Task: estimate the DFT-PBEsol result for rhombohedral Ca₂PBr [R3̄m, rhombohedral].
Answer: hole mass (harmonic mean over directions) 0.664 m_e, shear modulus (Hill average) 23.64 GPa, Young's modulus (Hill average) 58.77 GPa, elastic constant C11 78.84 GPa and elastic constant C12 23.09 GPa

Task: estimate the DFT-PBEsol result for trigonal KMgBiCl₆ [P312, trigonal] (remark: doubtful).
Answer: hole mass (harmonic mean over directions) 7.391 m_e